Q: What does PBEsol on rescaled r2SCAN geometries give for C trapped at a vacancy of N in TiAlN2 (I41/amd) (remark: not checked against measurements)?
A: The log10 of the vacancy concentration per host atom required to trap 50% of the C at 100 °C is -86.0, the log10 of the vacancy concentration per host atom required to trap 50% of the C at 400 °C is -47.6 and the log10 of the vacancy concentration per host atom required to trap 50% of the C at 800 °C is -29.8.

Q: What does DFT (PBEsol) give for Ga,V-codoped polar orthorhombic ZrO2 (Pca2₁) with 9.38% Ga and 9.38% V on the cation sites (stress-free, one quasi-random Zr26Ga3V3O64 cell)?
A: The direction-averaged clamped-strain static permittivity is 35.3, the κ along the long axis a (static, fixed strain) is 29.7, the low-frequency dielectric constant along [010], clamped cell is 36.6 and the low-frequency dielectric constant along [001], the polar axis, at constant strain is 39.7.

Task: estimate the PBE0-D3(BJ)/SMD//B3LYP-D4 result for the cleavage of the Si–Ge bond by aqueous OH⁻ in the SiH2(GeH3)-GeH3 cluster model of SiGe (1 further explicit water, etchant at 1 mol/L, an alternative to the lowest path found, direct path with no adduct) (remark: this method missed its lab check; with so few waters the barrier may be far off; ωB97M-V's barriers for Ge and SiGe are far above those from measured etch rates).
Answer: largest free energy barrier at 25 °C measured from the reactants or any preceding minimum 46.0 kJ/mol

Task: estimate the hybrid DFT (HSE06) result for B on Si's site next to P on Si's site in Si2N2O (Cmc21) (charge -1, spin 1/2, about C1 symmetry, nucleus: P with 1 O at 1.65 Å and 3 N at 1.68 to 1.74 Å, part of the defect and with the most spin) (remark: this charge is never the stable one; the isotropic part lacks core polarization).
Answer: ³¹P isotropic hyperfine interaction a_iso 1610 MHz and b(³¹P) (A∥ = a + 2b) 123 MHz

Task: estimate the detailed balance with unit sticking on RPBE//rev-vdW-DF2 result for CH3NC(CH3)NCH2 adsorbed on Co/Si-terminated CoSi2(110) (remark: the same calculation in rev-vdW-DF2 missed its lab check on binding energies).
Answer: log10 k_des(200 °C) in s⁻¹ -1.2, log10 k_des(300 °C) in s⁻¹ 2.4 and log10 k_des(400 °C) in s⁻¹ 4.9

Task: estimate the B3LYP-D4/C-PCM result for the third transition state in the aqueous cleavage of the Si-N bond of Si(OSiH3)2(NH2)-NHSiH3 (a cluster model of silicon oxynitride) by HF with HCl (3 further explicit waters, etchant at 1 mol/L, its parts already together, associative path; at this point: Si-O forms).
Answer: internuclear distance of the scissile Si–N bond to the leaving group 1.921 Å, abs(ν_imag) 83 cm^-1, forming Si–O bond distance 2.876 Å and bond angle between the attacking and departing groups 95 degrees

Task: estimate the DFT (r2SCAN) result for an added argon atom in amorphous Ru50Ta50 (in one cell, at the most stable site, with nearby atoms Ta 2.47, Ta 2.49, Ru 2.60, Ta 2.70, Ta 3.08 Å away) (remark: a learned potential made the glass).
Answer: wavenumber of the lowest of three localised argon modes in a rigid host 139 cm^-1, Ar vibrational frequency (host atoms fixed, middle of three modes) 219 cm^-1 and argon vibrational wavenumber in the fixed host (highest of three modes) 299 cm^-1

Q: What does HISS + one-dimensional multiphonon theory with HSE06 coupling give for a niobium dopant on a germanium site (Nb_{Ge}) in rutile GeO2 (net spin 0 μB at charge +1 and 1 μB at charge 0) (remark: other routes probably dominate; such values missed their lab check badly, and real capture can be far faster)?
A: The electron capture cross-section σ_n at 300 K via direct multiphonon emission, defect charge q = +1 before capture is 1.1e-16 cm².

Q: What does PBEsol on r2SCAN geometries give for tin interstitial in amorphous Pd80Si20 (relaxed from the largest voids, mean over sites) (remark: the same calculation in r2SCAN missed its lab check; a learned potential made the glass; single hops understate the barrier to diffusion)?
A: The minimum migration energy for one hop is 1.04 eV.

Task: estimate the DFT (r2SCAN) result for an O atom (bonded to 3 In and 1 Zn; 2.94 Å from the defect) at an O vacancy holding one H (charge +1; as H on metal; the missing O was bonded to 3 In and 1 Zn; nearest metals In at 2.1 Å, In at 2.2 Å, In at 2.5 Å, Zn at 2.7 Å and In at 3.6 Å) in amorphous oxide of In and Zn in the atomic ratio 2:1 (remark: such values missed their lab check; a learned potential made the glass; includes a lasting rearrangement of the glass).
Answer: ¹⁷O quadrupolar coupling constant C_Q 1.66 MHz and quadrupole asymmetry parameter η 0.09

Q: What does ωB97M-V/SMD//B3LYP-D4 give for the fifth intermediate in the aqueous oxidation of the In-P bond of In(OH)2(H2O)-PH2 (a cluster model of InP) by H2O2 (2 further explicit waters, etchant at 1 mol/L, multistep oxidation; at this point: with the bond whole and a new group other than water on the metal after the oxidant has split)?
A: The Wiberg bond index of the In–P bond to the leaving group is 0.69, the q_IAO(central In) is 1.37 e and the IAO-derived partial atomic charge on the P being displaced is 0.86 e.

Q: What does rev-vdW-DF2//r2SCAN+rVV10 give for the reaction NH3(g) → NH2* + H* (dissociative adsorption; NH2 goes to the Ga atom and H to the N atom) at two bonded surface atoms (bare Ga and bare N) on bare GaN (10-10) slab subjected to −1.5% in-plane strain (1.28 nm² cell) (remark: r2SCAN+rVV10 missed its lab check on barriers)?
A: The E_a (relative to the adsorbed state) is 0.88 eV and the relative energy of the transition state (zero = separated reactants) is -0.68 eV.